I-42d CuInSe2(110) on Fd-3m Ge(110) by r2SCAN+rVV10 with dielectric-dependent hybrid r2SCAN band edges → VBO (CuInSe₂ − Ge) -0.77 eV; vs experiment: the interface of Ge with CuInSe2: valence band offset = 0.48 eV (Ge's edge is the higher, amorphous Ge on fractured CuInSe2, staggered gaps, photoemission)
Si₃Ge(110) (P4̄m2) [diamond structure (100)] covered by Ca₃Ti₂O₇(100) (Cmc2₁) by r2SCAN+rVV10 with HSE06 band edges → VBO (Ca₃Ti₂O₇ − Si₃Ge) -3.74 eV, CBO (Ca₃Ti₂O₇ − Si₃Ge) -0.53 eV
OsO2 on GaP(110) by r2SCAN → interface energy -2.10 J/m2
ZrSe2 on PtS2 by r2SCAN+rVV10 with HSE06 band edges (remark: this method failed a lab check: barrier for holes) → VBO (PtS₂ − ZrSe₂) -0.904 eV
film of ZrTe(101̄1) (P6̄m2) on CdSe(110) (F4̄3m) by r2SCAN+rVV10 → shortest distance across the interface 2.64 angstrom, interface dipole potential step ΔV -1.43 eV
TiSi(001) (Pnma)/CdTe(110) (F4̄3m) by r2SCAN+rVV10 with HSE06 band edges (remark: this method failed a lab check: a barrier's change between two metals on one substrate) → n-type barrier height 0.48 eV, p-type barrier height 0.81 eV
film of Al₂O₃(0001) (R3̄c) on RuGa₂(001) (Fddd) by r2SCAN+rVV10 → ideal work of separation (W_sep) 1.47 J/m2, shortest distance across the interface 2.49 angstrom, interface dipole potential step ΔV -0.87 eV
film of ZrN(100) (Fm3̄m) on TaB₂(101̄2) (P6/mmm) by r2SCAN+rVV10 → ideal work of separation (W_sep) 3.97 J/m2, shortest distance across the interface 2.22 angstrom, junction contact potential -2.01 eV
PtBi in contact with Si(110) by r2SCAN → interface energy 0.04 J/m2
P-3m1 Sb2Te(0001) on P21/c SrNb2O6(011) by r2SCAN+rVV10 (remark: this method failed a lab check: work of separation) → ideal work of separation (W_sep) 0.34 J/m2
film of GaN(110) (F4̄3m) on Ba₃P₄(100) (Fdd2) by r2SCAN+rVV10 → ideal work of separation (W_sep) 1.25 J/m2, shortest distance across the interface 1.81 angstrom, interface dipole potential step ΔV 0.92 eV
film of NdTe(100) (Fm3̄m) on CdSe(101̄0) (P6₃mc) by r2SCAN+rVV10 → shortest distance across the interface 2.86 angstrom, interface dipole potential step ΔV -1.70 eV
Ag(100) (Fm3̄m)/IrAs₃(100) (Im3̄) by r2SCAN+rVV10 with HSE06 band edges (remark: this method failed a lab check: a barrier's change between two metals on one substrate) → n-type barrier height 1.00 eV, p-type barrier height -0.27 eV
Mo in contact with O-terminated diamond(001) by r2SCAN → interface energy -1.77 J/m2
HfSi in contact with H-terminated diamond(001) by r2SCAN → interface energy 2.22 J/m2
C(0001) (graphite type) with an Au(001) overlayer by r2SCAN+rVV10 → interfacial separation 3.32 angstrom
bilayer with ZrNBr on top of ZrSe₃ by HSE06 with r2SCAN's spin-orbit shift → theoretical energy gap of ZrSe₃ 1.222 eV, theoretical energy gap of ZrNBr 2.579 eV
film of TiC(100) (Fm3̄m) on NaScO₂(101̄4) (R3̄m) by r2SCAN+rVV10 (remark: this method failed a lab check: work of separation) → ideal work of separation (W_sep) 0.57 J/m2
PtTeS on GaSe by r2SCAN+rVV10 with HSE06 band edges (remark: this method failed a lab check: barrier for holes) → VBO (GaSe − PtTeS) 0.015 eV
CdSiAs₂(110) (I4̄2d) covered by MgSiAs₂(110) (I4̄2d), coincidence cell 2 by r2SCAN+rVV10 (remark: this method missed its lab check) → VBO (MgSiAs₂ − CdSiAs₂) -0.32 eV, CBO (MgSiAs₂ − CdSiAs₂) 0.01 eV
Rh(001) on C(001) (diamond structure) by r2SCAN+rVV10 → interfacial separation 1.81 angstrom
film of AlAs(100) (F4̄3m) on BaS(100) (Fm3̄m) by r2SCAN+rVV10 → ideal work of separation (W_sep) 0.69 J/m2, shortest distance across the interface 2.21 angstrom, interface dipole potential step ΔV 0.90 eV
P4/nmm WO3(001) on Fd-3m Ca2Ta2O7(100) by r2SCAN+rVV10 → shortest distance across the interface 2.01 angstrom, interface dipole potential step ΔV 0.80 eV
amorphous Y0.7Sr0.3O1.35 on 4H-SiC by r2SCAN with hybrid band edges (remark: a learned potential made the glass) → ΔE_v (hole barrier) 2.25 eV
NbB in contact with GaAs(001) by r2SCAN with HSE06 band edges (remark: this method failed its lab check) → n-type barrier height 0.70 eV, p-type barrier height 0.53 eV
film of NbTe₄(100) (P4/mcc) on V₃Sb(110) (Pm3̄n) by r2SCAN+rVV10 → ideal work of separation (W_sep) 3.11 J/m2, shortest distance across the interface 2.58 angstrom, junction contact potential 1.08 eV
LaCuO₃(101̄4) (R3̄c)/YNiSb(110) (F4̄3m) by r2SCAN+rVV10 with HSE06 band edges (remark: this method failed a lab check: a barrier's change between two metals on one substrate) → n-type barrier height 0.39 eV, p-type barrier height 0.01 eV
matlockite-structured LaOCl(001) with a Ni(111) overlayer by r2SCAN+rVV10 (remark: this method failed a lab check: a work of adhesion's change between two substrates) → separation work 0.63 J/m2, W_ad (capped at 2γ_metal) 0.63 J/m2, equilibrium contact angle 138 deg
Si₃Ge(112) (P4̄m2) [diamond structure (110)] covered by CuAlS₂(110) (I4̄2d) by HSE06 (remark: not checked against measurements) → VBO (CuAlS₂ − Si₃Ge) -1.38 eV, CBO (CuAlS₂ − Si₃Ge) 0.91 eV
amorphous La0.7Ca0.3O1.35 on GaN by r2SCAN (remark: a learned potential made the glass) → density of the dielectric 5.060 g cm⁻³, electronic dielectric constant of the gate insulator 3.830
Bi on AlAs(001) by r2SCAN with HSE06 band edges (remark: this method failed a lab check: a barrier's change between two contacts on one III–V crystal; this method failed a lab check: a barrier's change between two nitrides or other such compounds on Si or Ge) → n-type barrier height 0.53 eV, p-type barrier height 1.46 eV
Zr₆FeAl₂ in contact with 4H-SiC(0001) by r2SCAN → interface energy 1.34 J/m2